r2SCAN meta-GGA predicts that ScGa6As7 (R3m) has a directionally averaged hole effective mass (harmonic mean) of 0.220 mₑ. r2SCAN meta-GGA gives Ba8Cu3Au3Zn2 (No. 42) (Fmm2 chemical order, 25% hetero-pairs) a formation energy per atom of -0.33 eV per atom. DFT (PBEsol) gives Mg2ZnHgTe4 (No. 25) a volume per atom of 32.2 Å³/atom. HSE06 hybrid DFT predicts that AlGaP2Te4Se4 (No. 1) (ε_[100] = -0.5%, uniaxial) has a lattice constant a of 6.523 Å, a length of lattice vector b of 6.570 Å, a length of lattice vector c of 8.674 Å, a ρ_calc of 4.427 g/cc, an average distance from each atom to its closest neighbor of 2.336 Å and a shortest Se nearest-neighbour distance of 2.214 Å. TPSS gives PdCo4Ag (No. 216) a net magnetization of 1.24 μB per atom. DFT (PBEsol) gives Cu4AgAl5 (P4/mmm) (-2.4% uniaxial strain along [110]) a calculated Eg of 0.00 eV. r2SCAN meta-GGA gives SrLa2SnO6 (R3) (-1% biaxial strain in the (0001) plane) an E_strained − E_unstrained of 2.427 meV per atom and an avg. in-plane stress (+ = tension) of -2.370 GPa. DFT (PBEsol) gives Mg4CdSnS6 (No. 10) an electron effective mass of 0.31 mₑ. PET-MAD-S 1.6 (machine-learned potential) predicts that Ti2Nb2Cu3 (P3m1) has a lowest optical phonon frequency at Γ (imaginary shown as negative) of 143.8 cm^-1. DFT (PBEsol) predicts that Sn3GeO8 (No. 71) ((001) in-plane biaxial strain of -2.4%, no out-of-plane cell relaxation) has a median energy of optical transitions of 9.280 eV, an E_strained − E_unstrained of 26.72 meV per atom and an avg. in-plane stress (+ = tension) of -15.93 GPa. DFT-LDA gives PuB12 (No. 225) a calculated Eg of 0.00 eV. MACE-MPA-0 (machine-learned potential) predicts that Mg6MnAs2 (P-62m) (P-62m order with 50% unlike pairs) has a volume per atom of 20.1 Å³/atom.